BaZn<sub>2</sub>O<sub>3</sub> (Cmc2<sub>1</sub>) by the Bethe-Salpeter equation for an X-ray absorption spectrum (on r2SCAN's bands) (remark: at one of O's 2 sites) → X-ray absorption cross section at the first maximum of the oxygen K edge from the Bethe–Salpeter equation 2.06 Mb
CdI2-type zirconium(IV) selenide by r2SCAN+D4 → density 5.29 g/cm³, energy above the convex hull of competing phases -134 meV/atom; vs lab value: density 5.47 g/cm³
MgCoO2 (P4/mmm) by r2SCAN+U → highest magnetic moment on any atom 2.57 μ_B, saturation magnetisation μ_0M_s 0.00 T, min(E<sub>non</sub>-FM) − E<sub>FM</sub> -89 meV per magnetic atom
InSiTe<sub>3</sub> (R-3) by r2SCAN+rVV10 → E<sub>form</sub> -0.30 eV/atom